Simulation summary

r²SCAN gives Y2Fe12Co5 (R-3m) a volume of 13.5 Å³ per atom.